{"compound": "AlZrTe3", "space_group": "R3m", "method": "r²SCAN+D4", "shear modulus [GPa]": 19, "Young's modulus [GPa]": 48}
{"compound": "Li2Zr3N4", "space_group": "P63mc", "system": "no spin", "method": "r²SCAN", "volume [Å³ per atom]": 11.1}
{"compound": "CdZn3Mn4S8", "space_group": "#1", "method": "r²SCAN", "net moment [μB per atom]": 0.00}
{"compound": "SrIn2P2", "space_group": "#194", "method": "r²SCAN+rVV10", "lattice thermal conductivity in its best direction at 300 K by the Boltzmann equation in r2SCAN [W/(m K)]": 8.81}
{"compound": "KPrS2", "space_group": "#166", "method": "PBEsol", "energy to lift an f electron into the empty bands, in the Hubbard-I limit [eV]": 4.6}
{"compound": "CuPd3O4", "space_group": "#53", "system": "temperature: 300", "method": "Boltzmann equation in the hybrid HSE06", "mean width of the phonons, as a share of their frequency, at 300 K by the Boltzmann equation in HSE06 [%]": 0.40, "share of the lattice thermal conductivity that is tunnelling between modes at 300 K by the Boltzmann equation in HSE06 [%]": 0.46}
{"compound": "Ag8Nb9S17F", "space_group": "#186", "method": "r²SCAN+rVV10", "energy of formation [eV per atom]": -1.03}
{"compound": "ZrSn2O6", "space_group": "#65", "system": "(010) facet", "method": "r²SCAN", "surface energy [J/m²]": 1.17}
{"compound": "Nd2SnS4", "space_group": "I-42d", "system": "wavelength: 193", "method": "HSE06 with independent particles", "absorption coefficient at 193 nm on HSE06's bands [per μm]": 150.84, "electronic permittivity by independent particles on HSE06's bands": 8.57}
{"compound": "MgPtTeO6", "space_group": "#102", "system": "temperature: 300, mass of: Mg, mass: 65.4", "method": "Boltzmann equation in r²SCAN, with Mg's mass set to 65.4", "mean lattice thermal conductivity at 300 K by the Boltzmann equation in r2SCAN, with one element's mass changed [W/(m K)]": 27.54, "lattice thermal conductivity in its best direction at 300 K by the Boltzmann equation in r2SCAN, with one element's mass changed [W/(m K)]": 32.67, "lattice thermal conductivity in its worst direction at 300 K by the Boltzmann equation in r2SCAN, with one element's mass changed [W/(m K)]": 24.98, "ratio of the best direction's lattice thermal conductivity to the worst's at 300 K by the Boltzmann equation in r2SCAN, with one element's mass changed": 1.31, "mean lattice thermal conductivity with one isotope of each element at 300 K by the Boltzmann equation in r2SCAN, with one element's mass changed [W/(m K)]": 28.62, "mean width of the phonons, as a share of their frequency, at 300 K by the Boltzmann equation in r2SCAN, with one element's mass changed [%]": 0.59}
{"compound": "W2Si3O12", "space_group": "#15", "method": "an optimally tuned hybrid with spin-orbit coupling", "computed band gap [eV]": 5.76}
{"compound": "skippenite (Bi2TeSe2)", "space_group": "R-3m", "method": "r²SCAN", "shear modulus [GPa]": 14, "Young's modulus [GPa]": 34}
{"compound": "K3NaTa4O12", "space_group": "#229", "method": "DD-RSH-CAM with spin-orbit coupling", "computed band gap [eV]": 4.53}
{"compound": "Zr6TeS17", "space_group": "Pm", "method": "r²SCAN+rVV10", "energy of formation [eV per atom]": -1.37}
{"compound": "CdGeS2", "space_group": "R-3m", "method": "HSE06+D3", "computed least direct gap [eV]": 1.90, "density [g/cm³]": 5.36, "energy above competing phases [meV/atom]": 102}
{"compound": "BeAl2As2Te", "space_group": "P3m1", "system": "temperature: 300", "method": "Boltzmann equation in PET-MAD, on a structure that the potential relaxed and DFT didn't", "mean lattice thermal conductivity at 300 K by the Boltzmann equation in a learned potential [W/(m K)]": 47.65, "lattice thermal conductivity in its best direction at 300 K by the Boltzmann equation in a learned potential [W/(m K)]": 51.57, "lattice thermal conductivity in its worst direction at 300 K by the Boltzmann equation in a learned potential [W/(m K)]": 39.81, "ratio of the best direction's lattice thermal conductivity to the worst's at 300 K by the Boltzmann equation in a learned potential": 1.30, "mean lattice thermal conductivity with one isotope of each element at 300 K by the Boltzmann equation in a learned potential [W/(m K)]": 52.49, "mean width of the phonons, as a share of their frequency, at 300 K by the Boltzmann equation in a learned potential [%]": 0.36}